{"compound": "Na2Mo3Te3O16", "space_group": "C2", "method": "r²SCAN", "effective electron mass at 16° to the a* axis [m0]": 14, "electron effective mass at 16° from the c axis [m0]": 18, "electron mass parallel to the b-axis [m0]": 43}
{"compound": "La11Au4Al9", "space_group": "Cmmm", "method": "r²SCAN", "mean Bader effective charge Q_B of La [e]": 1.21, "mean Bader effective charge Q_B of Au [e]": -1.65, "mean Bader effective charge Q_B of Al [e]": -0.75}
{"compound": "MgTi2VO6", "space_group": "R3", "method": "r²SCAN+U", "Weiss temperature [K]": -10}
{"compound": "protoenstatite (MgSiO3)", "experiment": "bulk modulus 112 GPa (protoenstatite, 298 K, adiabatic)", "method": "r²SCAN", "band gap pressure coefficient [meV/GPa]": 44.0, "calculated volumetric deformation potential of the energy gap [eV]": -5.07, "calculated a_V (lowest direct gap) [eV]": -5.07, "K [GPa]": 115}